Simulation summary

Calculations on the reaction Al(CH3)* → Al* + CH3* on Rh(211) with RPBE//rev-vdW-DF2 (remark: this method puts whole depositions too far uphill) yield a ΔE of reaction with adsorbates at infinite separation of 0.16 eV.

Calculations on *CH<sub>3</sub>NH<sub>2</sub> → *CH<sub>2</sub>NH<sub>2</sub> + *H on TaSi<sub>2</sub>(10-12) (Si-terminated) with RPBE//rev-vdW-DF2 (remark: not checked against measurements) yield a ΔE of reaction with adsorbates at infinite separation of 0.00 eV.

With r²SCAN on r²SCAN+rVV10 geometries, we obtain for the reaction Al-O + H2O → Al-OH + H-O of one molecule with one Al-O bond in amorphous phase of Al<sub>3</sub>O<sub>3</sub>N (one 1.74 Å Al-O bond singled out for a low TS, attacked Al center bearing 3 O and 1 N, outgoing O attached to 3 Al with its other bonds 117° and 126° from the one that breaks) (remark: the same calculation in r2SCAN+rVV10 missed its lab check on reaction energies; a learned potential made the glass; other bonds change too; the search is unsure in glasses with a metal; the attacked bond doesn't fully break) an energy of reaction from the separated gas molecule and glass, negative when energetically favored of 0.30 eV.

Calculations on the surface reaction CCHCHCCHC(ads) → CHCCHCHC(ads) + C(ads) on Si-terminated C49-TiSi<sub>2</sub>(021) (indexed with a < c < b) with r²SCAN+rVV10//rev-vdW-DF2 (remark: not checked against measurements) yield a ΔE of reaction with adsorbates at infinite separation of -0.23 eV.

With optB88-vdW//rev-vdW-DF2, we obtain for the reaction AlH2* → AlH* + H* on Al-terminated RuAl(100) (remark: this method puts whole depositions too far uphill) a ΔE of reaction with adsorbates at infinite separation of 0.47 eV.

With rev-vdW-DF2, we obtain for the reaction AlH(acac)* → Al(acac)* + H* on Ni(111) (acac: acetylacetonate) (remark: this method puts whole depositions too far uphill) a ΔE of reaction with adsorbates at infinite separation of -0.19 eV.

Calculations on the reaction hexyne → C6H9* + H* (by C-H scission; hexyne = 3-hexyne) on bare Ru(0001) (1.01 nm² cell) with RPBE//r²SCAN+rVV10 (remark: not checked against measurements) yield a ΔE, separated reactants → adsorbed products, annealed surface of -1.67 eV.

Calculations on the reaction Ga (adatom) + Si (top layer) → Ga (top layer) + Si (adatom) (an adatom's exchange into the top layer) on biaxially strained (+3.0%) clean Si(001)-(2×1) (A = 2.51 nm² per surface cell) with HSE06-D3(BJ)//r²SCAN+rVV10 (remark: not checked against measurements; a bare dimer is flat rather than buckled in some state; on this stretched face a flat dimer may be lower) yield a reaction energy, E(products) − E(reactants) of 0.03 eV.

With rev-vdW-DF2//r²SCAN+rVV10, we obtain for the reaction [C2H3O2]* + Ru(acac)2(CO)2 → [C2H3O2]Ru(acac)2(CO)* + CO (Ru(acac)2(CO)2 = bis(acetylacetonato)dicarbonylruthenium) at a full inhibitor layer of acetic acid (bound by AcOH + OH* → C2H3O2* + H2O; 3.4 per nm²), less one molecule per cell, on amorphous SiO2 with 4.1 OH per nm² (1.45 nm² cell) (remark: not checked against measurements; one patch of a glass that a learned potential made; the slab has a lower form) a ΔE<sub>r</sub> for forming the adsorbed products from the non-interacting reactants of 0.50 eV.

Calculations on AlFI<sub>3</sub>(ads) → AlI<sub>3</sub>(ads) + F(ads) on RhAl(110) with mixed Al/Rh termination with r²SCAN+rVV10//rev-vdW-DF2 (remark: this method puts whole depositions too far uphill; an adsorbate has partly split) yield a ΔE of reaction with adsorbates at infinite separation of 1.30 eV.

Calculations on the reaction SiHF* → SiF* + H* on Co/Si-terminated CoSi(100) with r²SCAN+rVV10//rev-vdW-DF2 (remark: not checked against measurements; the slab's lower magnetic state isn't used) yield a ΔE of reaction with adsorbates at infinite separation of 0.29 eV.

With RPBE//rev-vdW-DF2, we obtain for the H-transfer step from adsorbed CH<sub>3</sub>C to the Co(0001) surface, CH<sub>3</sub>C* → CH<sub>2</sub>C* + H* (remark: not checked against measurements) a ΔE of reaction with adsorbates at infinite separation of 0.34 eV.

Calculations on Ta(HBr)NBr<sub>3</sub>* → TaNBr<sub>3</sub>* + HBr* on TaN(10-11) (ε phase, N-term.) with rev-vdW-DF2 (remark: this method puts whole depositions too far uphill) yield a ΔE of reaction with adsorbates at infinite separation of -1.01 eV.

Calculations on Ti(NH<sub>3</sub>)Br(ads) → Ti(NH<sub>3</sub>)(ads) + Br(ads) on TiN(100) with mixed N/Ti termination with optB88-vdW//rev-vdW-DF2 (remark: this method puts whole depositions too far uphill) yield a ΔE of reaction with adsorbates at infinite separation of 1.10 eV.

Calculations on the CH<sub>3</sub>NH* → CH<sub>2</sub>NH* + H* step on the Si-terminated RhSi(011) slab (MnP prototype, axes b < a < c) with optB88-vdW//rev-vdW-DF2 (remark: not checked against measurements) yield a ΔE of reaction with adsorbates at infinite separation of 0.67 eV.

Calculations on the transfer of a single fluorine atom from adsorbed Al(CH<sub>3</sub>CH(CH<sub>2</sub>)CH<sub>3</sub>)F<sub>2</sub> to the aluminum-terminated Al<sub>3</sub>Ti(110) surface leaving adsorbed Al(CH<sub>3</sub>CH(CH<sub>2</sub>)CH<sub>3</sub>)F with r²SCAN+rVV10//rev-vdW-DF2 (remark: this method puts whole depositions too far uphill) yield a ΔE of reaction with adsorbates at infinite separation of 0.49 eV.